Computed values

At the r²SCAN molecular dynamics level, one impact of a neutral 50 eV Ar atom on Mo(110), with half a layer of O in threefold hollows (2×1) (incident at 55° from the normal, on a line that passes 1.28 Å from O 1.1 Å above the top and 1.56 Å from Mo at the top, slab at 0 K, depths below the host's highest atom, negative above it) (remark: one trajectory, not a mean) shows a projectile nearest-neighbour distance after 26.8 fs of 2.11 Å, a projectile nearest-neighbour distance after 31.5 fs of 2.18 Å, a projectile nearest-neighbour distance after 50.7 fs of 1.68 Å, a projectile nearest-neighbour distance after 61.7 fs of 1.76 Å, a projectile nearest-neighbour distance after 80.2 fs of 2.67 Å and a projectile nearest-neighbour distance after 104 fs of 3.93 Å.

At the r²SCAN molecular dynamics level, one impact of a neutral 15 eV Ar atom on uncovered MgO(100) substrate (θ_in = 0°, aimed 0.1 Å from the topmost atom, here O, along a line 0.09 Å from O in the top level and 0.10 Å from Mg 2.1 Å below the top level, surface at 0 K, depth below the host's top atom, negative if above) (remark: one trajectory, not a mean) shows a projectile nearest-neighbour distance after 1.3 fs of 3.54 Å, a projectile nearest-neighbour distance after 8.9 fs of 2.89 Å, a projectile nearest-neighbour distance after 16.7 fs of 2.27 Å, a projectile nearest-neighbour distance after 25.2 fs of 1.81 Å, a projectile nearest-neighbour distance after 27.3 fs of 1.80 Å and a projectile nearest-neighbour distance after 52.2 fs of 2.08 Å.

According to r²SCAN molecular dynamics, one impact of a neutral 25 eV Ar atom on fluorinated monoclinic HfO2(-111), with 18.3 F per nm², after adding 3.1 HF per nm² (incident along the normal, on a line that passes 1.60 Å from F 2.5 Å below the top and 0.76 Å from F 3.6 Å below the top, slab at 0 K, depths below the host's highest atom, negative above it) (remark: one trajectory, not a mean) has a projectile nearest-neighbour distance after 1.2 fs of 3.38 Å, a projectile nearest-neighbour distance after 7.1 fs of 2.96 Å, a projectile nearest-neighbour distance after 13 fs of 2.65 Å, a projectile nearest-neighbour distance after 18.9 fs of 2.48 Å, a projectile nearest-neighbour distance after 24.9 fs of 2.50 Å and a projectile nearest-neighbour distance after 30.8 fs of 2.38 Å.

At the r²SCAN molecular dynamics level, one impact of a neutral 50 eV Ar atom on unterminated amorphous Al₂O₃ (incidence: normal, impact parameters: 0.83 Å (O, 1.5 Å deep) and 1.21 Å (Al, 1.9 Å deep), slab temperature: 0 K, depth origin: topmost host atom, positive downward) (remark: one trajectory, not a mean; a learned potential made the glass) shows a projectile nearest-neighbour distance after 0.8 fs of 3.33 Å, a projectile nearest-neighbour distance after 5 fs of 2.71 Å, a projectile nearest-neighbour distance after 9.2 fs of 2.12 Å, a projectile nearest-neighbour distance after 13.5 fs of 1.65 Å, a projectile nearest-neighbour distance after 17.1 fs of 1.55 Å and a projectile nearest-neighbour distance after 19.1 fs of 1.64 Å.

According to r²SCAN molecular dynamics, one impact of a neutral 5 eV Cl atom on uncovered TiN(100) substrate (perpendicular impact aimed 1.08 Å off the topmost N and 1.12 Å off Ti 0.2 Å under the top, slab held at 0 K, depths counted downward from the highest host atom, negative above it) (remark: one trajectory, not a mean) has a projectile nearest-neighbour distance after 1.3 fs of 3.39 Å, a projectile nearest-neighbour distance after 10.8 fs of 2.84 Å, a projectile nearest-neighbour distance after 20.3 fs of 2.33 Å, a projectile nearest-neighbour distance after 34.3 fs of 1.80 Å, a projectile nearest-neighbour distance after 58.7 fs of 2.41 Å and a projectile nearest-neighbour distance after 75.8 fs of 2.67 Å.

At the r²SCAN molecular dynamics level, one impact of a neutral 25 eV Ar atom on low-quartz SiO₂(0001) with 9.7 geminal silanols per square nanometre, in which 9.7 OH per square nanometre have been exchanged for F (incident at 0° to the surface normal, trajectory 1.19 Å from F (height 1.3 Å above the top) and 1.39 Å from a top-level Si, 0 K slab, depth zero at the host's highest atom and increasing inward) (remark: one trajectory, not a mean) shows a projectile nearest-neighbour distance after 1.2 fs of 3.25 Å, a projectile nearest-neighbour distance after 7.1 fs of 2.65 Å, a projectile nearest-neighbour distance after 13.1 fs of 2.11 Å, a projectile nearest-neighbour distance after 19.3 fs of 1.75 Å, a projectile nearest-neighbour distance after 20.7 fs of 1.74 Å and a projectile nearest-neighbour distance after 26.5 fs of 1.97 Å.

At the r²SCAN molecular dynamics level, one impact of a neutral 15 eV Ar atom on bare Ge(100)-p(2×2) surface with asymmetric dimers (at normal incidence, aiming point 0.1 Å from the highest Ge atom, line of incidence 0.10 Å from surface Ge and 1.87 Å from Ge at a depth of 1.6 Å, substrate at 0 K, depths relative to the highest substrate atom, positive into the substrate) (remark: one trajectory, not a mean) shows a projectile nearest-neighbour distance after 1.3 fs of 3.89 Å, a projectile nearest-neighbour distance after 8.9 fs of 3.24 Å, a projectile nearest-neighbour distance after 16.7 fs of 2.60 Å, a projectile nearest-neighbour distance after 24.8 fs of 1.98 Å, a projectile nearest-neighbour distance after 33 fs of 1.64 Å and a projectile nearest-neighbour distance after 46.9 fs of 2.30 Å.

At the r²SCAN molecular dynamics level, one impact of a neutral 5 eV F atom on unterminated amorphous InGaZnO₄ (incidence along the normal, b = 1.69 Å to O at the top and b = 0.10 Å to In at depth 1.2 Å below the top, aimed 0.1 Å from the highest In atom, slab at 0 K, depths referenced to the host's highest atom, positive below, negative above) (remark: one trajectory, not a mean; a learned potential made the glass) shows a projectile nearest-neighbour distance after 56.4 fs of 2.83 Å and a projectile nearest-neighbour distance after 74.4 fs of 3.38 Å.

According to r²SCAN molecular dynamics, one impact of a neutral 25 eV N atom on bare Si(100)-p(2×2) surface with asymmetric dimers (normally incident, aimed 1.79 Å from a top-layer Si atom and 0.84 Å from one 1.4 Å deep, substrate temperature 0 K, depths relative to the highest substrate atom, negative above it) (remark: one trajectory, not a mean) has a projectile nearest-neighbour distance after 20.1 fs of 1.18 Å, a projectile nearest-neighbour distance after 20.7 fs of 1.19 Å, a projectile nearest-neighbour distance after 37.9 fs of 1.40 Å, a projectile nearest-neighbour distance after 80 fs of 1.67 Å, a projectile nearest-neighbour distance after 183.1 fs of 1.74 Å and a projectile nearest-neighbour distance after 318.1 fs of 1.73 Å.

According to r²SCAN molecular dynamics, one impact of a neutral 25 eV H atom on clean (0001) surface of ruthenium (normally incident, aimed 0.77 Å from a top-layer Ru atom and 1.30 Å from one 2.0 Å deep, substrate temperature 0 K, depths relative to the highest substrate atom, negative above it) (remark: one trajectory, not a mean; leaves out the loss to the electrons, which may be larger) has a projectile nearest-neighbour distance after 5.7 fs of 1.41 Å, a projectile nearest-neighbour distance after 6.6 fs of 1.29 Å, a projectile nearest-neighbour distance after 7.7 fs of 0.83 Å, a projectile nearest-neighbour distance after 7.8 fs of 0.85 Å, a projectile nearest-neighbour distance after 9.8 fs of 1.17 Å and a projectile nearest-neighbour distance after 11.7 fs of 1.60 Å.

According to r²SCAN molecular dynamics, one impact of a neutral 5 eV Cl atom on rearranged form of amorphous Si3N4 with NH2 and NH (incident along the normal, aimed at a point 0.1 Å from the highest Si atom, on a line that passes 0.60 Å from H 0.7 Å above the top and 0.66 Å from N at the top, slab at 0 K, depths below the host's highest atom, negative above it) (remark: one trajectory, not a mean; a learned potential made the glass) has a projectile nearest-neighbour distance after 99.2 fs of 1.94 Å, a projectile nearest-neighbour distance after 115.4 fs of 2.11 Å, a projectile nearest-neighbour distance after 156.1 fs of 2.06 Å, a projectile nearest-neighbour distance after 196.1 fs of 2.17 Å, a projectile nearest-neighbour distance after 236.7 fs of 2.07 Å and a projectile nearest-neighbour distance after 277.3 fs of 2.00 Å.

According to r²SCAN molecular dynamics, one impact of a neutral 25 eV Cl atom on free monolayer of h-BN (incident along the normal, on a line that passes 0.71 Å from B at the top and 0.73 Å from N at the top, slab at 0 K, depths below the host's highest atom, negative above it) (remark: one trajectory, not a mean) has a projectile nearest-neighbour distance after 0.8 fs of 3.48 Å, a projectile nearest-neighbour distance after 6.1 fs of 2.87 Å, a projectile nearest-neighbour distance after 11.5 fs of 2.26 Å, a projectile nearest-neighbour distance after 16.9 fs of 1.68 Å, a projectile nearest-neighbour distance after 22 fs of 1.38 Å and a projectile nearest-neighbour distance after 25.2 fs of 1.49 Å.

At the r²SCAN molecular dynamics level, one impact of a neutral 50 eV Ar atom on bare W(110) (incident along the normal, on a line that passes 1.57 Å from W at the top and 1.69 Å from W at the top, slab at 0 K, depths below the host's highest atom, negative above it) (remark: one trajectory, not a mean) shows a projectile nearest-neighbour distance after 28.2 fs of 1.72 Å, a projectile nearest-neighbour distance after 34.9 fs of 1.71 Å, a projectile nearest-neighbour distance after 39.4 fs of 1.47 Å, a projectile nearest-neighbour distance after 49.1 fs of 2.12 Å, a projectile nearest-neighbour distance after 67.7 fs of 2.37 Å and a projectile nearest-neighbour distance after 92.3 fs of 3.61 Å.